We ran PBEsol + defect scattering theory on O_Si in Ru₂Si (Pnma, #62) (remark: not checked against measurements) and found that its direction-averaged residual resistivity per atomic percent in the dilute limit is 28.2 μΩ cm per at.%.
We ran PBEsol + defect scattering theory on off-center C on W's site in W5Si3 (I4/mcm) (the 16k W site) (remark: not checked against measurements; spin-orbit coupling would change it) and found that its direction-averaged residual resistivity per atomic percent in the dilute limit is 50.2 μΩ cm per at.%.
When Cu on Al's site in Cu2Al3 (P-3m1) (the 2d Al site) is calculated with PBEsol + defect scattering theory (remark: not checked against measurements), the direction-averaged residual resistivity per atomic percent in the dilute limit is 3.96 μΩ cm per at.%.
When off-center F on Si's site in CoSi₂ (Fm3̄m, #225) is calculated with RPBE + defect scattering theory (remark: not checked against measurements), the residual resistivity per atomic percent in the dilute limit is 18.0 μΩ cm per at.%.
When Os_W in W (Im3̄m, #229) is calculated with PBEsol + defect scattering theory, the residual resistivity per atomic percent in the dilute limit is 2.80 μΩ cm per at.%.
When Ni_Al in NiAl (Pm3̄m, #221) is calculated with LAK + defect scattering theory (remark: not checked against measurements), the residual resistivity per atomic percent in the dilute limit is 3.79 μΩ cm per at.%.
We ran r2SCAN + defect scattering theory on Ni_Al in Al₃Ni (Pnma, #62) (aluminum site at Wyckoff position 4c) (remark: not checked against measurements) and found that its direction-averaged residual resistivity per atomic percent in the dilute limit is 21.8 μΩ cm per at.%, its specific residual resistivity along the a axis (dilute limit) is 23.1 μΩ cm per at.%, its b-axis residual resistivity per atomic percent in the dilute limit is 17.5 μΩ cm per at.% and its specific residual resistivity along the c axis (dilute limit) is 24.7 μΩ cm per at.%.
We ran RPBE + defect scattering theory on Ru_Al in CuAl₂ (I4/mcm, #140) (remark: not checked against measurements) and found that its direction-averaged residual resistivity per atomic percent in the dilute limit is 15.4 μΩ cm per at.%.
We ran RPBE + defect scattering theory on off-center F on Nb's site in Nb (Im3̄m, #229) and found that its residual resistivity per atomic percent in the dilute limit is 5.86 μΩ cm per at.%.
We ran LAK + defect scattering theory on off-center W on Si's site in ZrSi₂ (Cmcm, #63) (Si 4c site with nearest-neighbor Si at 2.39 Å) (remark: not checked against measurements) and found that its direction-averaged residual resistivity per atomic percent in the dilute limit is 36.0 μΩ cm per at.%.
We ran r2SCAN + defect scattering theory on Al_Rh in RhAl (Pm3̄m, #221) (remark: not checked against measurements) and found that its residual resistivity per atomic percent in the dilute limit is 16.4 μΩ cm per at.%.
When V_Al in Pd₂Al₃ (P3̄m1, #164) (Wyckoff position 1a of Al) is calculated with RPBE + defect scattering theory (remark: not checked against measurements), the direction-averaged residual resistivity per atomic percent in the dilute limit is 13.6 μΩ cm per at.%.
When Cu on Rh's site in RhSi (Pnma) is calculated with PBEsol + defect scattering theory (remark: not checked against measurements; only the initial slope, as a whole at.% may add far less), the direction-averaged residual resistivity per atomic percent in the dilute limit is 89.4 μΩ cm per at.%.
When Ptᵢ in PtAl (P2₁3, #198) is calculated with RPBE + defect scattering theory (remark: not checked against measurements; only the initial slope, as a whole at.% may add far less; may not be converged with the cell's size; spin-orbit coupling would change it), the residual resistivity per atomic percent in the dilute limit is 76.4 μΩ cm per at.%.
We ran LAK + defect scattering theory on interstitial O in Al2Ti (Cmmm) (with the a axis shorter than b) (remark: not checked against measurements) and found that its direction-averaged residual resistivity per atomic percent in the dilute limit is 18.3 μΩ cm per at.%.
We ran PBEsol + defect scattering theory on Cu_Ti in Al₃Ti (I4/mmm, #139) (Strukturbericht D0_22) (remark: not checked against measurements) and found that its direction-averaged residual resistivity per atomic percent in the dilute limit is 45.0 μΩ cm per at.%.